First-principles data

With DFT (r2SCAN), we obtain for InSH (P-6m2) an electronic DOS in a window of about ±0.2 eV centered on the Fermi energy of 0.265 states/eV per atom, an avg. Fermi velocity vF of 5.191 10⁵ m/s, an elastic modulus C11 of 112.7 GPa, an elastic modulus C12 of 106.2 GPa, an elastic modulus C13 of 48.85 GPa and an elastic modulus C33 of 176.5 GPa.

With MS-PBEl, we obtain for ZrNi2Ge (P63/mmc) an electronic DOS in a window of about ±0.2 eV centered on the Fermi energy of 0.699 states/eV per atom.

With HISS, we obtain for hafnium mononitride (P63/mmc) an electronic DOS in a window of about ±0.2 eV centered on the Fermi energy of 0.190 states/eV per atom.

With revTPSS, we obtain for Hf2CrAg (P4/mmm) an electronic DOS in a window of about ±0.2 eV centered on the Fermi energy of 0.908 states/eV per atom and an avg. Fermi velocity vF of 3.210 10⁵ m/s.